Calculated properties

double perovskite Ba2MgTeO6 by r²SCAN => bulk modulus 126 GPa
Ag8Mn7HfF48 (space group P-1) by r²SCAN+U => volume 13.0 Å³/atom
CuMn15Se15At (space group Cm) by HSE => energy of formation -0.99 eV/atom
Ca3Y2SiS4 (space group No. 12), neutral missing sulfur atom, S-rich limit by r²SCAN => defect formation energy 4.71 eV
Mn3Fe3As2S (space group P-62m) by r²SCAN => energy of formation -0.23 eV/atom
Cu6Mg3Zn4Al4Se16 (space group No. 1), (010) face by r²SCAN => surface energy 0.46 J/m2
KCuHfTe2S (space group Cmcm) by r²SCAN+rVV10 => net moment 0.00 μB/atom
NaZr2N3 (space group P-3m1) by r²SCAN (remark: with a line 90% as strong at 459 cm⁻¹) => strongest Raman line above 50 cm⁻¹ 610 cm⁻¹
pyrochlore Lu2Ge2O7, copper interstitial by the study of a defect (r²SCAN, against HSE06's band edges, with one trapped carrier's self-interaction removed) => defect's formation energy in mid-gap, under the growth that favours it 3.71 eV, mid-gap cost of interstitial Cu from its element 3.71 eV
Ni2As (space group No. 129), (101) face, spin polarisation off by r²SCAN => surface energy 0.69 J/m2
Tl2Sr3Mn4O12 (space group C2/m) by r²SCAN => bulk modulus 72 GPa
Mn3SnBi (space group No. 62) by r²SCAN+rVV10 => shear modulus 33 GPa, Young's modulus 80 GPa